DFT results

When W(CO)6 adsorbed on a full inhibitor layer of (dimethylamino)trimethylsilane (bound by SiMe3(NMe2) + H* → SiC3H9* + C2H7N; 2.8 per nm²), less one molecule per cell, on amorphous SiO2 with 4.1 OH per nm² (1.45 nm² cell) is calculated with transition-state theory on HSE06-D3(BJ)//r2SCAN+rVV10 (remark: not checked against measurements; one patch of a glass that a learned potential made; the slab has a lower form; with estimated vibrations), the Arrhenius activation energy of molecular desorption at 250 °C is 0.60 eV, the log10 of the rate coefficient for molecular desorption in s⁻¹ at 150 °C is 9.4, the log10 of the rate coefficient for molecular desorption in s⁻¹ at 250 °C is 10.8 and the log10 of the rate coefficient for molecular desorption in s⁻¹ at 350 °C is 11.7.